Simulation summary

Calculations on Zr replacing Sc in orthorhombic CrScMgS4 (Imma) (substitution level 1/4) with r²SCAN+rVV10 (remark: doubtful: the moment doesn't fit the electron count, so bands are partly filled on this k-mesh) yield a net spin magnetic moment per cell of 12.74 Bohr magnetons and a maximum site-projected spin moment of 3.037 Bohr magnetons.
Calculations on N replacing S (site 7 of 7) in rhombohedral Zn6MgS7 (R3m) (substitution level 1/21) with MS-PBEl (remark: doubtful: the moment doesn't fit the electron count, so bands are partly filled on this k-mesh) yield a net spin magnetic moment per cell of 0.652 Bohr magnetons and a maximum site-projected spin moment of 0.222 Bohr magnetons.
With DFT-PBEsol, we obtain for Bi replacing Te (next to 3 Ca, 1 Pb and 2 Sr) in monoclinic PbCa2SrTe4 (P2/m) (substitution level 1/16) (remark: doubtful) a net spin magnetic moment per cell of 0.146 Bohr magnetons and a maximum site-projected spin moment of 0.041 Bohr magnetons.
With r²SCAN+rVV10, we obtain for P replacing N in cubic PbNiK2N6O12 (Fm-3) (substitution level 1/12) a net spin magnetic moment per cell of 4 Bohr magnetons and a maximum site-projected spin moment of 1.512 Bohr magnetons.
Calculations on a neutral H interstitial in SrCdSbBr (R-3m) (32-atom cell) with r²SCAN+D3(BJ) yield a net spin magnetic moment per cell of 1 Bohr magnetons and a maximum site-projected spin moment of 0.148 Bohr magnetons.
With PBEsol+SOC, we obtain for Ag replacing Ti in ilmenite TiMgO3 (substitution level 1/8) a net spin magnetic moment per cell of 0.998 Bohr magnetons, a maximum site-projected spin moment of 0.318 Bohr magnetons and a maximum absolute m_orb over all atomic sites of 0.035 Bohr magnetons.
Calculations on Sr substituting for Rb in Cs2RbK2CuSb2 (R-3m) (1 in 4) with DFT-PBEsol (remark: doubtful: the moment doesn't fit the electron count, so bands are partly filled on this k-mesh) yield a net spin magnetic moment per cell of 0.749 Bohr magnetons and a maximum site-projected spin moment of 0.050 Bohr magnetons.
With PBEsol+SOC, we obtain for a neutral missing O atom (site 1 of 3) in monoclinic Fe2P2O7 (C2/m) (33-site supercell) a net spin magnetic moment per cell of 23.99 Bohr magnetons, a maximum site-projected spin moment of 3.664 Bohr magnetons and a maximum absolute m_orb over all atomic sites of 0.111 Bohr magnetons.
With DD-PBE0, we obtain for Sb replacing Si in triclinic SiSTe (P-1) (substitution level 1/12) (remark: doubtful) a net spin magnetic moment per cell of 1 Bohr magnetons.
With DFT-r2SCAN, we obtain for a neutral missing Hf atom in monoclinic TiWHf2O8 (C2) (36-site supercell) a net spin magnetic moment per cell of 0.006 Bohr magnetons.
Calculations on V substituting for Ga in zinc-blende GaN (F-43m) (1 in 16) with DFT-r2SCAN yield a net spin magnetic moment per cell of 2 Bohr magnetons and a maximum site-projected spin moment of 1.581 Bohr magnetons.
With DFT-HSE06, we obtain for a neutral missing Pu atom in tetragonal PuTe2 (P4/nmm) (24-site supercell) a net spin magnetic moment per cell of 34.32 Bohr magnetons and a maximum site-projected spin moment of 5.019 Bohr magnetons.
With TM, we obtain for As replacing Se (5-fold site) in orthorhombic BaSe3 (Cmcm) (substitution level 1/24) a net spin magnetic moment per cell of 1 Bohr magnetons and a maximum site-projected spin moment of 0.266 Bohr magnetons.
With DFT (LDA), we obtain for a neutral missing Hf atom (next to 4 Hf and 12 Mn) in trigonal AlMn8Hf3 (P3m1) (36-site supercell) (remark: doubtful) a net spin magnetic moment per cell of 0.007 Bohr magnetons.
Calculations on Rh replacing W in α-WO3 (P4/ncc) (doped with 12.5% rhodium) with DFT-PBEsol (remark: doubtful: the moment doesn't fit the electron count, so bands are partly filled on this k-mesh) yield a net spin magnetic moment per cell of 2.778 Bohr magnetons and a maximum site-projected spin moment of 0.897 Bohr magnetons.
With r²SCAN+rVV10, we obtain for Ni substituting for V (4-fold site) in beta-V2O5 (P21/m) (1 in 8) a net spin magnetic moment per cell of 1 Bohr magnetons and a maximum site-projected spin moment of 0.746 Bohr magnetons.
Calculations on B replacing Cu in chalcopyrite AlCuSe2 (substitution level 1/8) with DFT-r2SCAN (remark: doubtful: the moment doesn't fit the electron count, so bands are partly filled on this k-mesh) yield a net spin magnetic moment per cell of 0.667 Bohr magnetons and a maximum site-projected spin moment of 0.183 Bohr magnetons.
Calculations on a neutral missing N atom (3-fold site) in orthorhombic WMg2SrN4 (Pmn21) (32-site supercell) with MS0 yield a net spin magnetic moment per cell of 1 Bohr magnetons and a maximum site-projected spin moment of 0.312 Bohr magnetons.
With DFT-PBEsol, we obtain for a neutral missing Zn atom (site 1 of 2) in trigonal Zn6CdMgO8 (P3m1) (32-site supercell) (remark: doubtful: the moment doesn't fit the electron count, so bands are partly filled on this k-mesh) a net spin magnetic moment per cell of 1.681 Bohr magnetons and a maximum site-projected spin moment of 0.308 Bohr magnetons.
Calculations on Mn replacing Cu (site 3 of 3) in orthorhombic AlCu4Ca2Ge3 (C222) (substitution level 1/12) with DFT-PBEsol (remark: doubtful) yield a net spin magnetic moment per cell of 2.794 Bohr magnetons.
With r²SCAN+D3(BJ), we obtain for Zn replacing Ge (site 3 of 3) in triclinic CaGe2O5 (substitution level 1/8) a net spin magnetic moment per cell of 2 Bohr magnetons and a maximum site-projected spin moment of 0.452 Bohr magnetons.
Calculations on Ge replacing Al in orthorhombic AlMnYS4 (Imma) (substitution level 1/4) with EV93 (remark: not the ground state; doubtful: the moment doesn't fit the electron count, so bands are partly filled on this k-mesh) yield a net spin magnetic moment per cell of 19.27 Bohr magnetons and a maximum site-projected spin moment of 4.342 Bohr magnetons.
Calculations on P replacing S (next to 3 Bi) in rhombohedral Ge2Bi2S2Te3 (R3m) (substitution level 1/8) with N12 (remark: doubtful) yield a net spin magnetic moment per cell of 0.005 Bohr magnetons and a maximum site-projected spin moment of 0.001 Bohr magnetons.
Calculations on a neutral Ba vacancy (site 1 of 2) in Ba3Sc2WO9 (P-3m1) (30-atom cell) with WC (remark: doubtful: the moment doesn't fit the electron count, so bands are partly filled on this k-mesh) yield a net spin magnetic moment per cell of 1.323 Bohr magnetons and a maximum site-projected spin moment of 0.366 Bohr magnetons.
Calculations on Sc replacing Ta in orthorhombic TaLaO4 (substitution level 1/4) with TASK yield a net spin magnetic moment per cell of 2 Bohr magnetons and a maximum site-projected spin moment of 0.714 Bohr magnetons.
Calculations on a neutral missing Cs atom (16-fold site) in orthorhombic Cs4Cu2SbBi (Amm2) (32-site supercell) with r²SCAN+D3(BJ) yield a net spin magnetic moment per cell of 0.979 Bohr magnetons and a maximum site-projected spin moment of 0.049 Bohr magnetons.
With DFT-PBEsol, we obtain for N replacing O in rhombohedral CoB2SnO6 (R-3) (substitution level 1/18) a net spin magnetic moment per cell of 8 Bohr magnetons and a maximum site-projected spin moment of 2.588 Bohr magnetons.
Calculations on Zr replacing Nb in rhombohedral NbTaCr2C4 (R-3m) (substitution level 1/4) with DFT-r2SCAN (remark: doubtful: the cells may differ in a second way, such as a distortion that only some of them made, so their differences needn't come from the stated change) yield a net spin magnetic moment per cell of 16.82 Bohr magnetons.
Calculations on a neutral missing Cr atom in rhombohedral AuCrF6 (R-3) (32-site supercell) with DFT-PBEsol yield a net spin magnetic moment per cell of 4 Bohr magnetons and a maximum site-projected spin moment of 1.409 Bohr magnetons.
Calculations on Al replacing Zn in rhombohedral ZnNiY2O6 (R-3) (substitution level 1/4) with optPBE-vdW yield a net spin magnetic moment per cell of 1 Bohr magnetons and a maximum site-projected spin moment of 0.255 Bohr magnetons.
With DFT-r2SCAN, we obtain for Se replacing Br (next to 2 Lu) in a sheet of ScLuS2Br2 (substitution level 1/12) a net spin magnetic moment per cell of 1 Bohr magnetons and a maximum site-projected spin moment of 0.673 Bohr magnetons.
Calculations on a neutral missing Cd atom in orthorhombic ZnCdSe2 (Pmn21) (32-site supercell) with DFT (LDA) (remark: doubtful: the moment doesn't fit the electron count, so bands are partly filled on this k-mesh) yield a net spin magnetic moment per cell of 0.650 Bohr magnetons and a maximum site-projected spin moment of 0.099 Bohr magnetons.